Task: estimate the r²SCAN+rVV10 result for an inhibitor layer of butyl(dimethylamino)dimethylsilane (bound by SiMe2(nBu)(NMe2) + H* → SiC6H15* + C2H7N) on amorphous HfO₂ film surface with an areal OH density of 6.7/nm² (1.19 nm² supercell, coverage of 0.8 molecules/nm²) (remark: one patch of a glass that a learned potential made).
Answer: mean Si-O bond length to the surface 1.63 Å, average total Bader charge of the largest chemisorbed fragment of a molecule 0.82 e and inhibitor-induced change in the dipole moment of the cell, relative to the uninhibited surface, positive if its positive end points away from the surface -0.04 e Å

Task: estimate the r²SCAN+rVV10 result for an inhibitor layer of butylsilane (bound by SiH3(nBu) + H* → SiC4H11* + H2) on amorphous Al2O3 with 7.2 OH per nm² (1.11 nm² cell, 0.9 molecules per nm²) (remark: one patch of a glass that a learned potential made; sensitive to the site; the slab has a lower form).
Answer: mean Si-O bond length to the surface 1.61 Å, average total Bader charge of the largest chemisorbed fragment of a molecule 0.83 e and inhibitor-induced change in the dipole moment of the cell, relative to the uninhibited surface, positive if its positive end points away from the surface 0.06 e Å